{"formula": "clean Ag(111) slab", "case": "etch step HF(g) → F (on 1 Ag) + H (on 3 Ag) (HF breaking its H-F bond), 1.15 nm² cell", "xc": "rev-vdW-DF2//r²SCAN+rVV10", "remark": "not checked against measurements", "activation barrier (from the adsorbed state) [eV]": 1.22, "transition-state energy (relative to the separated reactants) [eV]": 1.08, "reverse barrier [eV]": 0.41}
{"formula": "arsenic-doped 4H-SiC (P6_3mc) containing 1.0×10²¹ cm⁻³ of substitutional As_C (2.08% of that sublattice)", "case": "periodic array of neutral dopants, site beside 4 Si (hexagonal), at the undoped r2SCAN lattice, site symmetry 3m, no spin-orbit coupling", "xc": "r2SCAN meta-GGA", "remark": "the same calculation in HSE06 missed its lab check; another form is close in energy, and other methods may prefer it", "calculated change in the band gap on doping (between the host-like band edges) [eV]": -0.112}
{"formula": "Ag at the Σ7 symmetric tilt GB with (321) boundary plane and [-111] rotation axis in fcc Cu", "case": "most stable site, one solute atom per 0.96 nm²", "xc": "r2SCAN meta-GGA", "shortest Ag-Cu distance from the solute [Å]": 2.57, "Bader charge of the Ag solute [e]": -0.07, "Voronoi volume of the Ag solute [Å³]": 14.2}
{"formula": "reaction cyclo[C(CH3)CH2CH2CH2CH2]* → cyclo[C(CH3)CH2CH2CH2CH]* + H* on Si-terminated ZrSi2(021) (axes c < a < b)", "xc": "harmonic transition-state theory on r²SCAN+rVV10//rev-vdW-DF2", "remark": "the same calculation in rev-vdW-DF2 missed its lab check on barriers", "log10 of the forward rate constant in s⁻¹ (200 °C)": -1.1, "log10 of the forward rate constant in s⁻¹ (300 °C)": 1.2, "log10 of the forward rate constant in s⁻¹ (400 °C)": 2.9, "log10 of the backward rate constant in s⁻¹ (300 °C, per site at unit coverages)": 0.3}
{"formula": "an isolated pair of neutral Hg and Pb atoms", "case": "lowest electronic state found, head-on collision, by centre-of-mass energy", "xc": "scalar-relativistic Hartree-Fock", "remark": "not checked against measurements; lacks spin-orbit coupling, which matters here", "distance of closest approach (at 1 eV) [Å]": 2.445, "distance of closest approach (at 3 eV) [Å]": 2.195, "distance of closest approach (at 10 eV) [Å]": 1.903, "distance of closest approach (at 30 eV) [Å]": 1.634, "distance of closest approach (at 100 eV) [Å]": 1.343}
{"formula": "gaseous ethyldimethylamine (NEtMe2)", "case": "C atom (bonded to 3 H and N; one of 2 alike), isolated molecule", "xc": "r²SCAN+rVV10", "shortest bond length C-H [Å]": 1.09, "longest bond length C-H [Å]": 1.11, "bond length C-N [Å]": 1.45}
{"formula": "cubic rocksalt (B1) GaN with zinc and titanium substituting 25% and 25% of the cations, respectively", "case": "stress-free, one quasi-random Ga24Zn12Ti12N48 cell", "xc": "r2SCAN meta-GGA", "remark": "not checked against measurements", "lattice constant a [Å]": 4.262}
{"formula": "Ba2HfO4 member of the Ruddlesden-Popper homologous series", "case": "stress-free, space group I4/mmm, the ideal Ruddlesden-Popper cell's axes a ≤ b", "xc": "DFT (PBEsol)", "remark": "not checked against measurements", "mean bond angle at the anions that join octahedra [degrees]": 180.0}
{"formula": "a free-standing (01-11) film of 6 cation layers cut from hexagonal (P-3m1) La2O3", "case": "indexed on a 3.9 × 3.9 × 6.1 Å cell, 2×1 cell, with 1 H2O taken up on each face per 55 Å² cell", "xc": "r²SCAN+rVV10", "remark": "not checked against measurements", "spacing between cation layers 1 and 2 (counted from the surface, mean of both faces) [Å]": 2.981, "spacing between cation layers 2 and 3 (counted from the surface, mean of both faces) [Å]": 2.982, "spacing between cation layers 3 and 4 (counted from the surface, mean of both faces) [Å]": 2.964}
{"formula": "H3O⁺-mediated In–O bond hydrolysis in In(OH)2(H2O)–OIn(OH)2(H2O) (In2O3 cluster model) in aqueous solution", "case": "3 further explicit waters, etchant at 1 mol/L, hydrolysis", "xc": "ωB97M-V/C-PCM//B3LYP-D4", "remark": "this method missed its lab check; the change with temperature is unreliable; the metal has fewer neighbors than in many solids, so may react far more easily than its film; the metal may hold too few waters; ωB97M-V's barriers on metals are below measured ones; forms with a further bridge, which can be much lower, were left out", "log10 of the Eyring rate per bond in s⁻¹ (80 °C, 1 mol/L of etchant)": 3.0, "log10 of the Eyring rate per bond in s⁻¹ (160 °C, 1 mol/L of etchant)": 4.7}
{"formula": "aqueous-phase oxidation of In(OH)2(H2O)-AsH2 (a model cluster for InAs) with Br2 at the In-As bond", "case": "3 further explicit waters, etchant at 1 mol/L, multistep oxidation", "xc": "ωB97M-V/SMD//B3LYP-D4", "remark": "this method missed its lab check; the change with temperature is unreliable; another path, with a much lower barrier, may be taken instead; rough, as its top isn't a saddle; the metal has fewer neighbors than in many solids, so may react far more easily than its film; the metal may hold too few waters; ωB97M-V's barriers on metals are below measured ones", "Gibbs energy barrier at 80 °C (largest rise from the reactants or any minimum reached first) [kJ/mol]": 25.4, "log10 of the Eyring rate per bond in s⁻¹ (80 °C, 1 mol/L of etchant)": 9.1}
{"formula": "gas-phase dissociation Co(MeCp)(CO)2 → Co(MeCp)(CO) + CO", "xc": "B2GP-PLYP-D3(BJ)//ωB97X-D3(BJ)", "remark": "not checked against measurements; the double hybrid and the other functionals disagree; spin-contaminated", "bond dissociation energy at 0 K [eV]": 2.70}
{"formula": "reaction Mo(N(CH3)2)4(g) + 6 SiH2Cl2(g) → MoSi2(s) + 4 SiHCl3(g) + 4 CH3NCH2(g) + 6 H2(g)", "xc": "r²SCAN+rVV10//rev-vdW-DF2", "remark": "this method missed its lab check, putting depositions too far uphill", "electronic reaction energy [eV]": 1.72, "reaction free energy with each gas at 1 bar (200 °C) [eV]": -3.24, "reaction free energy with each gas at 1 bar (300 °C) [eV]": -4.10, "reaction free energy with each gas at 1 bar (400 °C) [eV]": -4.98}
{"formula": "reaction chd* → cyclo[CH2CHCHCHCHCH]* + H* on Al-terminated RuAl(100)", "case": "chd: 1,3-cyclohexadiene", "xc": "harmonic transition-state theory on optB88-vdW//rev-vdW-DF2", "remark": "the same calculation in rev-vdW-DF2 missed its lab check on barriers; the program warned about an electronic state", "log10 of the forward rate constant in s⁻¹ (200 °C)": 3.3, "log10 of the forward rate constant in s⁻¹ (300 °C)": 5.1, "log10 of the forward rate constant in s⁻¹ (400 °C)": 6.4, "log10 of the backward rate constant in s⁻¹ (300 °C, per site at unit coverages)": 4.3, "log10 of the reaction probability per collision from the gas (300 °C)": 0.0}
{"formula": "GaSb", "case": "hydrogen incorporated on the antimony sublattice, charge -2, H relaxed off the site, like an interstitial beside a vacancy, no free-carrier scattering, 1e20 defects/cm³", "xc": "HSE06 (partly with r²SCAN force constants) + T-matrix and Boltzmann transport", "remark": "the same calculation in r2SCAN missed its lab check on dopants that give free carriers; the defect's scattering is probably a little low; from a small supercell, whose images affect the defect strongly; rough, as an atom is too loosely held to be harmonic", "mean phonon-defect scattering rate (0.5 THz) [ns⁻¹]": 0.98, "mean phonon-defect scattering rate (1 THz) [ns⁻¹]": 79, "mean phonon-defect scattering rate (1.5 THz) [ns⁻¹]": 130, "mean phonon-defect scattering rate (2 THz) [ns⁻¹]": 100, "mean phonon-defect scattering rate (3 THz) [ns⁻¹]": 140}
{"formula": "InGaZnO4 (amorphous, quench rate = 3 K/ps)", "case": "O atom (bonded to 2 Ga and 2 Zn; 3.43 Å from the defect) at interstitial H (charge -1; as a hydroxyl; nearest metals Ga at 2.4 Å, Ga at 2.5 Å, Zn at 2.5 Å, Ga at 2.6 Å and In at 2.7 Å)", "xc": "HSE06 on r²SCAN geometries", "remark": "such values missed their lab check; a learned potential made the glass; metals trap two of the electrons, and in HSE06 such forms are almost never as stable as charge +1; includes a lasting rearrangement of the glass; the sign means little, as η is near 1", "quadrupole coupling C_Q of ¹⁷O [MHz]": 2.59}